r2SCAN+rVV10 gives tetragonal Hf0.5Zr0.5O2:Ca,Ta (P42/nmc, 6.25% Ca and 12.5% Ta relative to all cations) (fully relaxed Hf13Zr13Ta4Ca2O64 supercell, one special quasi-random structure) (remark: the tetragonal cell is distorted, and is tetragonal only on average) a Ta effective coordination number of 5.5, a d_mean(Ta), bond length of 1.977 angstrom, a Hf effective coordination number of 6.3, a d_mean(Hf), bond length of 2.119 angstrom, a Zr effective coordination number of 6.3 and a d_mean(Zr), bond length of 2.135 angstrom.